## tetragonal lanthanum dicarbide, Y$_{\mathrm{La}}$, 1 out of 8
PBEsol results
density of states within about 0.4 eV of the Fermi energy: 0.318 states/eV per atom

## CoPdNi6Ge4Si4 (Cm)
rSCAN results
density of states within about 0.4 eV of the Fermi energy: 0.309 states/eV per atom